| crystal | space group | method | result |
|---|---|---|---|
| monoclinic Mg$_2$AlSi | P2$_1$/m, monoclinic | DFT (r2SCAN) | mean net atomic charge of Mg from Bader analysis 1.53 e; mean net atomic charge of Al from Bader analysis -0.16 e; mean net atomic charge of Si from Bader analysis -2.91 e |
| orthorhombic La$_2$SnBi | Cmcm, orthorhombic | r²SCAN+rVV10 | occupied Sn 5p band center relative to the Fermi level -1.92 eV; Bi 6s PDOS per atom integrated over occupied states 1.6; occupied Bi 6s band center relative to the Fermi level -10.44 eV; Bi 6p PDOS per atom integrated over occupied states 3.6; occupied Bi 6p band center relative to the Fermi level -1.94 eV |